formula & case & functional & remark & result \\
\hline
Ga-Zn-O in the amorphous phase (Ga:Zn at. ratio 5:1) & Ga atom (bonded to 4 O; 3.46 Å from the defect) at an O vacancy (charge +2; the missing O was bonded to 2 Ga and 1 Zn; nearest metals Ga at 2.1 Å, Ga at 2.5 Å, Zn at 2.6 Å, Ga at 2.9 Å and Ga at 3.3 Å) & r2SCAN & such values missed their lab check; a learned potential made the glass; includes a lasting rearrangement of the glass & quadrupole coupling C_Q of ⁷¹Ga -7.6 MHz; field-gradient asymmetry η 0.20 \\
amorphous multicomponent oxide with In, Ga and Zn cations in a mole ratio of 2:3:1 & Ga atom (bonded to 4 O; 3.51 Å from the defect) at an O vacancy holding two H (charge 0; as two H on metals; the missing O was bonded to 2 In and 1 Ga; nearest metals Ga at 1.8 Å, In at 2.1 Å, In at 2.5 Å, Ga at 3.0 Å and Zn at 3.0 Å) & LAK on r2SCAN geometries & such values missed their lab check; a learned potential made the glass; the sign means little, as η is near 1 & quadrupole coupling C_Q of ⁷¹Ga 12.8 MHz \\
amorphous In-Ga oxide (In:Ga = 1:5) & Ga atom (bonded to 5 O at 1.81 to 2.20 Å), defect-free, quenched sample 5 & r2SCAN & such values missed their lab check; a learned potential made the glass; the sign means little, as η is near 1 & quadrupole coupling C_Q of ⁷¹Ga -23.2 MHz; field-gradient asymmetry η 0.95 \\
amorphous multicomponent oxide with In, Ga and Zn cations in a mole ratio of 1:3:6 & Ga atom (bonded to 4 O; 3.51 Å from the defect) at an O vacancy (charge +2; the missing O was bonded to 1 Ga and 3 Zn; nearest metals Zn at 2.0 Å, Zn at 2.5 Å, Zn at 2.8 Å, Zn at 2.8 Å and Ga at 3.0 Å) & LAK on r2SCAN geometries & such values missed their lab check; a learned potential made the glass; includes a lasting rearrangement of the glass; the sign means little, as η is near 1 & quadrupole coupling C_Q of ⁷¹Ga -17.8 MHz \\
amorphous multicomponent oxide with In, Ga and Zn cations in a mole ratio of 3:1:2 & Ga atom (bonded to 4 O; 2.88 Å from the defect) at an O vacancy with one H 2.8 Å away (charge -1; as H on metal; the missing O was bonded to 2 In, 1 Ga and 1 Zn; the metals nearest to the vacant site are In at 1.5 Å, In at 2.1 Å, Zn at 2.2 Å, Ga at 2.2 Å and Ga at 3.4 Å) & HSE06 on r2SCAN geometries & such values missed their lab check; a learned potential made the glass; metals trap two of the electrons, and in HSE06 such forms are almost never as stable as charge +1 & quadrupole coupling C_Q of ⁷¹Ga 34.5 MHz \\
Ga-Zn-O in the amorphous phase (Ga:Zn at. ratio 1:1) & Ga atom (bonded to 5 O at 1.83 to 2.33 Å), melt-quench model no. 8, without defects & HSE06 on r2SCAN geometries & such values missed their lab check; a learned potential made the glass & quadrupole coupling C_Q of ⁷¹Ga 21.3 MHz \\
amorphous In-Ga oxide (In:Ga = 1:1) & Ga atom (with a share of the trapped electrons; neighbours O at 1.84, 1.94 and 2.02 Å; nearest metal In at 2.79 Å; 4.09 Å from the defect) at an O vacancy holding one H (charge -1; as H on metal; the missing O was bonded to 1 In and 2 Ga; nearest metals Ga at 1.7 Å, In at 2.0 Å, Ga at 3.0 Å, Ga at 3.5 Å and Ga at 3.5 Å) & LAK on r2SCAN geometries & such values missed their lab check; a learned potential made the glass; it may ionize in a larger cell; metals trap two of the electrons, and in HSE06 such forms are almost never as stable as charge +1; includes a lasting rearrangement of the glass & quadrupole coupling C_Q of ⁷¹Ga -23.6 MHz; field-gradient asymmetry η 0.86 \\
glassy Ga2O3 & Ga atom (bonded to 5 O; 3.70 Å from the defect) at an O vacancy holding two H (charge +2; as one H on metal and a hydroxyl; the missing O was bonded to 3 Ga; nearest metals Ga at 1.8 Å, Ga at 1.9 Å, Ga at 2.3 Å, Ga at 3.0 Å and Ga at 3.7 Å) & LAK on r2SCAN geometries & such values missed their lab check; a learned potential made the glass; the sign means little, as η is near 1 & quadrupole coupling C_Q of ⁷¹Ga 16.8 MHz \\
Ga-Zn-O in the amorphous phase (Ga:Zn at. ratio 2:1) & Ga atom (bonded to 5 O; 3.29 Å from the defect) at interstitial H (charge -1; as a hydroxyl; nearest metals Ga at 2.5 Å, Ga at 2.7 Å, Ga at 3.1 Å, Ga at 3.3 Å and Ga at 3.3 Å) & r2SCAN & such values missed their lab check; a learned potential made the glass; metals trap two of the electrons; includes a lasting rearrangement of the glass & quadrupole coupling C_Q of ⁷¹Ga -11.8 MHz; field-gradient asymmetry η 0.67 \\
Ga-Zn-O in the amorphous phase (Ga:Zn at. ratio 1:5) & Ga atom (bonded to 4 O at 1.82 to 1.92 Å), melt-quench model no. 7, without defects & HSE06 on r2SCAN geometries & such values missed their lab check; a learned potential made the glass & quadrupole coupling C_Q of ⁷¹Ga 29.6 MHz \\
amorphous In-Ga-Zn oxide (In:Ga:Zn = 1:2:1) & Ga atom (bonded to 5 O at 1.87 to 2.01 Å), defect-free, quenched sample 7 & r2SCAN & such values missed their lab check; a learned potential made the glass & quadrupole coupling C_Q of ⁷¹Ga -23.6 MHz; field-gradient asymmetry η 0.47 \\
amorphous multicomponent oxide with In, Ga and Zn cations in a mole ratio of 4:1:1 & Ga atom (bonded to 4 O; 3.96 Å from the defect) at an O vacancy (charge 0; the missing O was bonded to 3 In; nearest metals In at 1.5 Å, In at 2.3 Å, In at 2.8 Å, In at 3.8 Å and In at 3.9 Å) & LAK on r2SCAN geometries & such values missed their lab check; a learned potential made the glass; includes a lasting rearrangement of the glass & quadrupole coupling C_Q of ⁷¹Ga -16.4 MHz \\
amorphous In-Ga oxide (In:Ga = 1:2) & Ga atom (bonded to 6 O; to 5 O without the defect; 3.86 Å from the defect) at interstitial H (charge -1; as H on metal; nearest metals Ga at 1.5 Å, Ga at 1.9 Å, Ga at 2.8 Å, In at 3.0 Å and Ga at 3.1 Å) & r2SCAN & such values missed their lab check; a learned potential made the glass; usually not the lowest form at this charge & quadrupole coupling C_Q of ⁷¹Ga 7.9 MHz; field-gradient asymmetry η 0.54 \\
amorphous multicomponent oxide with In, Ga and Zn cations in a mole ratio of 1:1:2 & Ga atom (bonded to 4 O; 3.43 Å from the defect) at an O vacancy (charge +2; the missing O was bonded to 4 In; nearest metals In at 2.3 Å, In at 2.4 Å, In at 2.4 Å, Zn at 2.8 Å and In at 3.3 Å) & HSE06 on r2SCAN geometries & such values missed their lab check; a learned potential made the glass; includes a lasting rearrangement of the glass; the sign means little, as η is near 1 & quadrupole coupling C_Q of ⁷¹Ga -22.6 MHz \\
amorphous In-Ga-Zn oxide (In:Ga:Zn = 3:2:1) & Ga atom (bonded to 4 O; 3.05 Å from the defect) at an O vacancy (charge 0; the missing O was bonded to 2 In and 1 Ga; nearest metals In at 1.7 Å, In at 1.9 Å, Ga at 2.6 Å, Ga at 3.1 Å and Ga at 3.4 Å) & HSE06 on r2SCAN geometries & such values missed their lab check; a learned potential made the glass & quadrupole coupling C_Q of ⁷¹Ga -21.5 MHz \\
amorphous multicomponent oxide with In, Ga and Zn cations in a mole ratio of 5:1:6 & Ga atom (bonded to 4 O at 1.83 to 1.87 Å), melt-quench model no. 5, without defects & HSE06 on r2SCAN geometries & such values missed their lab check; a learned potential made the glass & quadrupole coupling C_Q of ⁷¹Ga 6.2 MHz \\